DFT results

compound; space group; system; functional; remark; result
ZnC4H4SeS3; P1, triclinic; -; HSE; doubtful: it includes the strain energy of another functional's geometry; ZnC4H4S4–ZnC4H4Se4 mixing energy (C2 endmembers as reference) 1.337 meV atom⁻¹
BeHg3S4; I-42m, tetragonal; -; HISS; -; "elastic modulus C13 62.50 GPa; elastic modulus C33 95.24 GPa; elastic modulus C44 36.50 GPa; ν_H 0.335; polycrystalline longitudinal sound velocity 3.979 km/s; transverse acoustic velocity v_T in polycrystalline form 1.982 km/s"
BaGe3Si; I4mm, tetragonal; -; rev-vdW-DF2; -; electronic density of states near the Fermi level (within about 0.2 eV) 0.391 states/eV per atom
Rb3Li2I5; Imm2, orthorhombic; on the lattice of Cs3Li2I5; DFT-LDA; -; theoretical smallest valence-to-conduction band gap at the same k-point 3.048 eV